Calculated properties

formula & space group & case & theory & result & measured \\
\hline
LaZr$_2$CrN$_4$ & P2$_1$/m & - & MS1 & density of states within about 0.4 eV of the Fermi level 0.410 states/eV per atom & - \\
Ag$_4$Cu & Cmcm & (1 0 0) face, slab thickness = 5.9 Å & DFT-r2SCAN & calculated band gap 0.0 eV & - \\
Zr$_2$SiGeO$_8$ & I$\bar{4}$m2 & - & BLYP & volume 12 Å³/atom & - \\
BaScCuSe$_3$ & Cmcm & substitutional Pb impurity at the Cu site (PbCu), with 16.7% lead & DFT-PBEsol & calculated widest gap near the Fermi level 0.615 eV; calculated gap between filled and empty levels 0.000 eV & - \\
Cs$_2$MoOCl$_5$ & I4mm & (1 0 0) face, slab thickness = 3.6 Å & PBEsol+DMFT & largest lasting moment of a d shell in the paramagnet 0.944 μB; largest instantaneous moment of a d shell 1.734 μB & - \\
NiCuSn$_6$ & R$\bar{3}$ & - & DFT-r2SCAN & density of states within about 0.4 eV of the Fermi level 0.420 states/eV per atom & - \\
TaFeAs & P$\bar{6}$2m & - & DFT-PBEsol & density of states within about 0.4 eV of the Fermi level 0.827 states/eV per atom; spin polarisation near the Fermi level 2.51 %; largest spin moment on one atom 0.467 μB & - \\
GeBi2Te4 & R-3m & - & DFT (LDA) & calculated widest gap near the Fermi level 0.600 eV; calculated gap between filled and empty levels 0.600 eV & band gap 0.2 eV (0 K) \\